Computed values

Formula & Space group & System & Method & Remark & Result \\
\hline
one Mo atom on free-standing monolayer 1H-MoS2 with Nb in place of one Mo & - & - & r²SCAN+rVV10 & this method missed its lab check; a lower state that displaces an atom of the sheet isn't counted & E_sheet + E_free atom − E_sheet+atom at the most stable site 2.79 eV; E_f at the lowest-energy site (μ_Mo = bulk Mo) 3.20 eV; energy relative to an adatom on the pristine sheet at its deepest site -1.61 eV \\
single Cu atom on freestanding pristine monolayer 1H-MoSe2 & - & - & HSE06+rVV10 on r²SCAN+rVV10 geometries & the same calculation in r2SCAN+rVV10 missed its lab check & E_sheet + E_free atom − E_sheet+atom at the most stable site 1.26 eV; saddle-point energy for permeation relative to the free atom 0.81 eV \\
single Rh atom on freestanding pristine monolayer 1H-MoSe2 & - & - & RPBE on r²SCAN+rVV10 geometries & the same calculation in r2SCAN+rVV10 missed its lab check & E_sheet + E_free atom − E_sheet+atom at the most stable site 2.11 eV; saddle-point energy for permeation relative to the free atom 0.20 eV \\
Mo & Im-3m & Ti_Mo-C_i pair, 2.19 Å pair in a 108-site cell, 4 host atoms common to both first shells, C–Mo coordination number 5 & RPBE on rescaled r²SCAN geometries & not checked against measurements; the interaction reaches far, so further shells and periodic images may matter & binding energy (positive for attraction) 0.197 eV \\
one Hf atom on freestanding graphene containing a 55-77 Stone-Wales defect & - & - & RPBE on r²SCAN+rVV10 geometries & the same calculation in r2SCAN+rVV10 missed its lab check & E_sheet + E_free atom − E_sheet+atom at the most stable site 2.87 eV; saddle-point energy for permeation relative to the free atom 0.47 eV; energy relative to an adatom on the pristine sheet at its deepest site -1.98 eV; E_TS for penetration vs. adatom on the pristine sheet 1.35 eV \\
single Mg atom on freestanding 1H-MoSe2 monolayer with an Se divacancy formed by removing the top and bottom Se atoms of one column & - & - & rev-vdW-DF2 on r²SCAN+rVV10 geometries & the same calculation in r2SCAN+rVV10 missed its lab check & E_sheet + E_free atom − E_sheet+atom at the most stable site 1.05 eV; saddle-point energy for permeation relative to the free atom 1.17 eV; energy relative to an adatom on the pristine sheet at its deepest site -0.71 eV; E_TS for penetration vs. adatom on the pristine sheet 1.52 eV \\
one Rh atom on free-standing monolayer 1H-MoS2 with two S vacancies, one in each face and as close as they can be, at 2% biaxial tension & - & - & r²SCAN+rVV10 & this method missed its lab check & E_sheet + E_free atom − E_sheet+atom at the most stable site 4.81 eV; saddle-point energy for permeation relative to the free atom -3.38 eV; E_f at the lowest-energy site (μ_Rh = bulk Rh) 0.97 eV; saddle-point energy for Rh permeation through the sheet, relative to bulk Rh 2.41 eV; energy relative to an adatom on the pristine sheet at its deepest site -1.72 eV; E_TS for penetration vs. adatom on the pristine sheet -0.29 eV \\
one Ni atom on free-standing pristine monolayer 1H-MoS2, at 2% biaxial tension & - & - & HSE06+rVV10 on r²SCAN+rVV10 geometries & the same calculation in r2SCAN+rVV10 missed its lab check & E_sheet + E_free atom − E_sheet+atom at the most stable site 2.38 eV; saddle-point energy for permeation relative to the free atom 0.21 eV \\
one Ir atom on unsupported monolayer h-BN with a four-atom pore (one B and its three neighbours missing) & - & - & r²SCAN+rVV10 & this method missed its lab check & E_sheet + E_free atom − E_sheet+atom at the most stable site 5.92 eV; saddle-point energy for permeation relative to the free atom -5.90 eV; E_f at the lowest-energy site (μ_Ir = bulk Ir) 1.67 eV; saddle-point energy for Ir permeation through the sheet, relative to bulk Ir 1.68 eV; energy relative to an adatom on the pristine sheet at its deepest site -4.85 eV; E_TS for penetration vs. adatom on the pristine sheet -4.84 eV \\
Sn adatom on free-standing graphene with a 21.8° tilt grain boundary of pentagon-heptagon pairs & - & - & HSE06+rVV10 on r²SCAN+rVV10 geometries & the same calculation in r2SCAN+rVV10 missed its lab check & E_sheet + E_free atom − E_sheet+atom at the most stable site 0.91 eV; saddle-point energy for permeation relative to the free atom 7.12 eV; energy relative to an adatom on the pristine sheet at its deepest site -0.45 eV; E_TS for penetration vs. adatom on the pristine sheet 7.57 eV \\
lone V atom on a substrate-free pristine GaSe single layer & - & - & HSE06+rVV10 on r²SCAN+rVV10 geometries & the same calculation in r2SCAN+rVV10 missed its lab check & E_sheet + E_free atom − E_sheet+atom at the most stable site 2.30 eV \\
one Ni atom on free-standing pristine monolayer 1H-WSe2, at 4% biaxial tension & - & - & rev-vdW-DF2 on r²SCAN+rVV10 geometries & the same calculation in r2SCAN+rVV10 missed its lab check & E_sheet + E_free atom − E_sheet+atom at the most stable site 3.46 eV; saddle-point energy for permeation relative to the free atom -2.57 eV \\
single Ti atom on suspended graphene with one C vacancy and N substituted at all 3 rim sites & - & - & RPBE on r²SCAN+rVV10 geometries & the same calculation in r2SCAN+rVV10 missed its lab check & E_sheet + E_free atom − E_sheet+atom at the most stable site 5.61 eV; saddle-point energy for permeation relative to the free atom -3.34 eV; energy relative to an adatom on the pristine sheet at its deepest site -4.49 eV; E_TS for penetration vs. adatom on the pristine sheet -2.21 eV \\
Cu & Fm-3m & Cl_Cu–P_Cu defect pair, supercell with 108 lattice sites & RPBE on rescaled r²SCAN geometries & the same calculation in r2SCAN missed its lab check on indium's pairs in Cu and Ag; the two sharing one site, which wasn't tried, may be lower & binding energy E_b in the most energetically favorable arrangement identified (positive values indicate attraction) 0.185 eV \\
single Cr atom on free-standing monolayer 1H-WSe2 with one Se of the top layer substituted by O & - & - & rev-vdW-DF2 on r²SCAN+rVV10 geometries & the same calculation in r2SCAN+rVV10 missed its lab check & E_sheet + E_free atom − E_sheet+atom at the most stable site 1.10 eV; saddle-point energy for permeation relative to the free atom 0.61 eV; energy relative to an adatom on the pristine sheet at its deepest site -0.21 eV; E_TS for penetration vs. adatom on the pristine sheet 1.50 eV \\
one ruthenium atom on an unsupported 1T-HfSe2 monolayer with two selenium vacancies, one on each side, at the closest possible distance & - & - & rev-vdW-DF2 on r²SCAN+rVV10 geometries & the same calculation in r2SCAN+rVV10 missed its lab check; the empty opening is metastable & E_sheet + E_free atom − E_sheet+atom at the most stable site 7.03 eV; saddle-point energy for permeation relative to the free atom -5.80 eV; energy relative to an adatom on the pristine sheet at its deepest site -2.17 eV; E_TS for penetration vs. adatom on the pristine sheet -0.94 eV \\
Ag on pristine free-standing 1L h-BN (single atom) & - & - & r²SCAN+rVV10 & this method missed its lab check & E_sheet + E_free atom − E_sheet+atom at the most stable site 0.29 eV; saddle-point energy for permeation relative to the free atom 8.49 eV; E_f at the lowest-energy site (μ_Ag = bulk Ag) 2.87 eV; saddle-point energy for Ag permeation through the sheet, relative to bulk Ag 11.66 eV \\
one Mn atom on free-standing monolayer 1H-WS2 with a vacancy of one W and all its six S neighbours & - & - & HSE06+rVV10 on r²SCAN+rVV10 geometries & the same calculation in r2SCAN+rVV10 missed its lab check; the empty opening is metastable & E_sheet + E_free atom − E_sheet+atom at the most stable site 5.63 eV; energy relative to an adatom on the pristine sheet at its deepest site -5.30 eV \\
one Na atom on free-standing monolayer h-BN with a single B vacancy, at 6% biaxial tension & - & - & HSE06+rVV10 on r²SCAN+rVV10 geometries & the same calculation in r2SCAN+rVV10 missed its lab check & E_sheet + E_free atom − E_sheet+atom at the most stable site 3.77 eV; saddle-point energy for permeation relative to the free atom -2.25 eV; energy relative to an adatom on the pristine sheet at its deepest site -3.63 eV; E_TS for penetration vs. adatom on the pristine sheet -2.11 eV \\
one Ta atom on free-standing monolayer 1H-WS2 with one S vacancy in the upper face & - & - & HSE06+rVV10 on r²SCAN+rVV10 geometries & the same calculation in r2SCAN+rVV10 missed its lab check & E_sheet + E_free atom − E_sheet+atom at the most stable site 6.07 eV; saddle-point energy for permeation relative to the free atom -1.70 eV; energy relative to an adatom on the pristine sheet at its deepest site -3.90 eV; E_TS for penetration vs. adatom on the pristine sheet 0.46 eV \\
one Ca atom on free-standing graphene with a divacancy whose 4 rim atoms each carry one H & - & - & RPBE on r²SCAN+rVV10 geometries & the same calculation in r2SCAN+rVV10 missed its lab check & E_sheet + E_free atom − E_sheet+atom at the most stable site 0.76 eV; saddle-point energy for permeation relative to the free atom 1.10 eV; energy relative to an adatom on the pristine sheet at its deepest site -0.40 eV; E_TS for penetration vs. adatom on the pristine sheet 1.45 eV \\
one Zn atom on free-standing monolayer 1T-HfS2 with two S vacancies, one in each face and as close as they can be & - & - & rev-vdW-DF2 on r²SCAN+rVV10 geometries & the same calculation in r2SCAN+rVV10 missed its lab check & E_sheet + E_free atom − E_sheet+atom at the most stable site 0.79 eV; saddle-point energy for permeation relative to the free atom 0.04 eV; energy relative to an adatom on the pristine sheet at its deepest site -0.63 eV; E_TS for penetration vs. adatom on the pristine sheet 0.19 eV \\
single Rh atom on freestanding graphene containing a C monovacancy at 6% biaxial tension & - & - & HSE06+rVV10 on r²SCAN+rVV10 geometries & the same calculation in r2SCAN+rVV10 missed its lab check & E_sheet + E_free atom − E_sheet+atom at the most stable site 8.97 eV; saddle-point energy for permeation relative to the free atom -7.45 eV; energy relative to an adatom on the pristine sheet at its deepest site -7.08 eV; E_TS for penetration vs. adatom on the pristine sheet -5.56 eV \\
Sc adatom on free-standing 1H-TaS2 monolayer with a Ta monovacancy & - & - & RPBE on rev-vdW-DF2 geometries & the same calculation in r2SCAN+rVV10 missed its lab check & E_sheet + E_free atom − E_sheet+atom at the most stable site 9.32 eV; energy relative to an adatom on the pristine sheet at its deepest site -3.65 eV \\
Cr adatom on free-standing 1H-MoSe2 monolayer with a Mo monovacancy & - & - & rev-vdW-DF2 on r²SCAN+rVV10 geometries & the same calculation in r2SCAN+rVV10 missed its lab check & E_sheet + E_free atom − E_sheet+atom at the most stable site 9.49 eV; energy relative to an adatom on the pristine sheet at its deepest site -8.35 eV \\
1T-PtS2 monolayer, free-standing, with one top-side S point vacancy and one Mo atom & - & - & HSE06+rVV10 on r²SCAN+rVV10 geometries & the same calculation in r2SCAN+rVV10 missed its lab check; a lower state that displaces an atom of the sheet isn't counted & E_sheet + E_free atom − E_sheet+atom at the most stable site 3.99 eV; energy relative to an adatom on the pristine sheet at its deepest site -2.51 eV \\
one V atom on free-standing graphene with a trivacancy & - & - & HSE06+rVV10 on r²SCAN+rVV10 geometries & the same calculation in r2SCAN+rVV10 missed its lab check & E_sheet + E_free atom − E_sheet+atom at the most stable site 7.03 eV; energy relative to an adatom on the pristine sheet at its deepest site -6.27 eV \\
one vanadium atom on an unsupported 1T-PtSe2 monolayer with two selenium vacancies, one on each side, at the closest possible distance & - & - & rev-vdW-DF2 on r²SCAN+rVV10 geometries & the same calculation in r2SCAN+rVV10 missed its lab check; a lower state that displaces an atom of the sheet isn't counted & E_sheet + E_free atom − E_sheet+atom at the most stable site 5.32 eV; energy relative to an adatom on the pristine sheet at its deepest site -2.24 eV \\
one Bi atom on free-standing single-layer h-BN with a tetravacancy (one N and its three neighbours) where O replaces each of the 6 rim atoms & - & - & RPBE on r²SCAN+rVV10 geometries & the same calculation in r2SCAN+rVV10 missed its lab check & E_sheet + E_free atom − E_sheet+atom at the most stable site -0.12 eV; saddle-point energy for permeation relative to the free atom 3.12 eV; energy relative to an adatom on the pristine sheet at its deepest site 0.00 eV; E_TS for penetration vs. adatom on the pristine sheet 3.00 eV \\
one lithium atom on an unsupported 1T-HfS2 monolayer with two sulfur vacancies, one on each side, at the closest possible distance & - & - & RPBE on r²SCAN+rVV10 geometries & the same calculation in r2SCAN+rVV10 missed its lab check; a site away from the opening is lower & E_sheet + E_free atom − E_sheet+atom at the most stable site 2.46 eV; energy relative to an adatom on the pristine sheet at its deepest site 0.14 eV \\
single Ag atom on freestanding graphene containing a C monovacancy at 2% biaxial tension & - & - & HSE06+rVV10 on r²SCAN+rVV10 geometries & the same calculation in r2SCAN+rVV10 missed its lab check & E_sheet + E_free atom − E_sheet+atom at the most stable site 2.32 eV; saddle-point energy for permeation relative to the free atom 0.07 eV; energy relative to an adatom on the pristine sheet at its deepest site -2.15 eV; E_TS for penetration vs. adatom on the pristine sheet 0.25 eV \\
single Fe atom on freestanding pristine monolayer 1H-TaS2 & - & - & RPBE on rev-vdW-DF2 geometries & the same calculation in r2SCAN+rVV10 missed its lab check & E_sheet + E_free atom − E_sheet+atom at the most stable site 3.55 eV; saddle-point energy for permeation relative to the free atom -0.92 eV \\